DFT results

1. 3R-stacked bilayer MoS2 (AbA BcB), out-of-plane pressure of 2 GPa, stacking labeled bottom to top, anions in uppercase: r2SCAN+rVV10 (remark: not checked against measurements) valence band maximum relative to the vacuum above (at Γ) -5.596 eV, share of the valence band maximum on layer 1 from the bottom 46 %, share of the valence band maximum on layer 2 from the bottom 54 %, conduction band minimum relative to the vacuum above (at K) -4.485 eV, share of the conduction band minimum on layer 1 from the bottom 100 %, share of the conduction band minimum on layer 2 from the bottom 0.00 %
2. 3-layer WSe2 slab with the stacking sequence AbA BcB AbA, site order: bottom to top, uppercase = anion: rev-vdW-DF2 with spin-orbit coupling (remark: not checked against measurements) valence band maximum relative to the vacuum above (at K) -5.036 eV, share of the valence band maximum on layer 1 from the bottom 1 %, share of the valence band maximum on layer 2 from the bottom 98 %, share of the valence band maximum on layer 3 from the bottom 1 %, conduction band minimum relative to the vacuum above (at 0.56 of the way from Γ to K) -4.030 eV, share of the conduction band minimum on layer 1 from the bottom 30 %
3. a parallel bilayer of InSe in AbbA BccB stacking, sites lettered from the bottom, anions in capitals: rev-vdW-DF2 (remark: not checked against measurements) valence band maximum relative to the vacuum above -5.848 eV, conduction band minimum relative to the vacuum above -4.894 eV
4. 4-layer stack of BN in Ab Ba Ab Ba stacking, site order: bottom to top, uppercase = anion: HSE06 on r2SCAN+rVV10 geometries (remark: not checked against measurements) valence band maximum relative to the vacuum above (at 0.93 of the way from Γ to K) -6.613 eV, share of the valence band maximum on layer 1 from the bottom 18 %, share of the valence band maximum on layer 2 from the bottom 32 %, share of the valence band maximum on layer 3 from the bottom 32 %, share of the valence band maximum on layer 4 from the bottom 18 %, conduction band minimum relative to the vacuum above (at M) -1.002 eV
5. 5-monolayer-thick WS2 film stacked AbA/BcB/AbA/BaB/AcA from bottom to top, site order: bottom to top, uppercase = anion: r2SCAN+rVV10 (remark: not checked against measurements) valence band maximum relative to the vacuum above (at Γ) -5.359 eV, share of the valence band maximum on layer 1 from the bottom 8 %, share of the valence band maximum on layer 2 from the bottom 34 %, share of the valence band maximum on layer 3 from the bottom 34 %, share of the valence band maximum on layer 4 from the bottom 20 %, share of the valence band maximum on layer 5 from the bottom 5 %
6. stack of α-In2Se3-type Ga2Se3 (fourfold side down), α-In2Se3-type Ga2Se3 (fourfold side down) and α-In2Se3-type Ga2Se3 (fourfold side up) (bottom to top) in AbBcA BaAcB AcBbA stacking, site order: bottom to top, uppercase = anion: rev-vdW-DF2 (remark: not checked against measurements; rough, as the gap is nearly or fully closed) valence band maximum relative to the vacuum above -5.033 eV, conduction band minimum relative to the vacuum above -4.986 eV
7. AbA/CaC/AcA/CbC-stacked 4-layer MoSe2, site order: bottom to top, uppercase = anion: DFT (LDA) (remark: not checked against measurements) valence band maximum relative to the vacuum above -5.252 eV, conduction band minimum relative to the vacuum above -4.404 eV
8. monolayer ZrSe2 on monolayer GaSe in antiparallel AbbA BaC stacking, stacking notation starts at the bottom, capitals mark anions, common in-plane lattice imposed on the layers: rev-vdW-DF2 with spin-orbit coupling (remark: not checked against measurements) valence band maximum relative to the vacuum above (at Γ) -5.608 eV, share of the valence band maximum on layer 1 from the bottom 1 %, share of the valence band maximum on layer 2 from the bottom 99 %, conduction band minimum relative to the vacuum above (at M) -5.341 eV, share of the conduction band minimum on layer 1 from the bottom 1 %, share of the conduction band minimum on layer 2 from the bottom 99 %
9. WSSe monolayer stacked on a MoSe2 monolayer in the AbA BaB configuration with its Se-W-S planes running upward, stacking notation starts at the bottom, capitals mark anions, common in-plane lattice imposed on the layers: optB86b-vdW (remark: not checked against measurements) valence band maximum relative to the vacuum above -5.853 eV, conduction band minimum relative to the vacuum above -4.700 eV
10. bilayer of α-In2Se3-type In2S3 (fourfold side down) on α-In2Se3-type In2S3 (fourfold side up) in AcBbA BaAcB stacking, site order: bottom to top, uppercase = anion: HSE06 on r2SCAN+rVV10 geometries (remark: not checked against measurements; a layer's own planes slip at some shifts, so it may keep its form only by symmetry) valence band maximum relative to the vacuum above (at 0.25 of the way from Γ to M) -7.746 eV, share of the valence band maximum on layer 1 from the bottom 50 %, share of the valence band maximum on layer 2 from the bottom 50 %, conduction band minimum relative to the vacuum above (at Γ) -5.881 eV, share of the conduction band minimum on layer 1 from the bottom 50 %, share of the conduction band minimum on layer 2 from the bottom 50 %
11. 2 QL α-In2Se3 film (AbBcA BaCcB from bottom to top, four-coordinate sides on the outside), out-of-plane pressure of 1 GPa, stacking labeled bottom to top, anions in uppercase: optB86b-vdW (remark: not checked against measurements; a layer's own planes slip at some shifts, so it may keep its form only by symmetry) valence band maximum relative to the vacuum above -5.115 eV, conduction band minimum relative to the vacuum above -4.661 eV
12. a bilayer of WSSe (S-W-Se from the bottom) in AbA BcB stacking, sites lettered from the bottom, anions in capitals: r2SCAN+rVV10 (remark: not checked against measurements) valence band maximum relative to the vacuum above (at Γ) -4.572 eV, share of the valence band maximum on layer 1 from the bottom 80 %, share of the valence band maximum on layer 2 from the bottom 20 %, conduction band minimum relative to the vacuum above (at K) -3.469 eV, share of the conduction band minimum on layer 1 from the bottom 0.00 %, share of the conduction band minimum on layer 2 from the bottom 100 %